DFT results

Q: What does r²SCAN give for C3Si3V4Zr2 [C2/c]?
A: The formation enthalpy is -0.71 eV per atom.

Task: estimate the r²SCAN result for GaMn2Ni martensite [I-4m2].
Answer: 4p orbital population per Ga atom (occupied states) 2.9 and occupied Ga 4p band center relative to the Fermi level -3.77 eV

Task: estimate the r²SCAN result for CCoEr [P42/mmc] (remark: metallic, and in good metals electrons carry most of the heat).
Answer: Pugh's ratio B/G 2.04, longitudinal speed of sound 5.13 km/s, sound velocity vT (shear mode) 2.80 km/s, average sound velocity 3.12 km/s, Debye temperature TD 379 K and amorphous limit of the lattice thermal conductivity 0.99 W/m·K

Task: estimate the r2SCAN+rVV10 shifted to the HSE06 gap result for Rb3K3Bi2 [P3m1].
Answer: calculated blueshift of the absorption onset from the bandgap 0.19 eV, lowest photon energy with direct absorption coefficient α_dir ≥ 10 μm⁻¹ 1.65 eV, direct-transition absorption coefficient α(589 nm) 28 per μm and ideal solar cell efficiency for a 0.5 μm thick absorber with direct absorption only 6.7 %

Task: estimate the r²SCAN result for Al2C2Sr [P-3m1].
Answer: r²SCAN energy gap without spin-orbit interaction 0.71 eV

Task: estimate the r²SCAN result for NbP2Ru3 [Pmc21].
Answer: lightness (L*) 80, redness (a*) -1, yellowness (b*) 3 and CIELAB chroma C* 3

Task: estimate the r²SCAN result for Pd5Pt4Zn4 [I4/m].
Answer: shortest Pd–Zn bond length 2.58 Å and shortest Pt–Zn bond length 2.64 Å

Q: What does r²SCAN give for ErHSe [P-6m2]?
A: The shortest Er–H bond length is 2.18 Å and the shortest Er–Se bond length is 2.92 Å.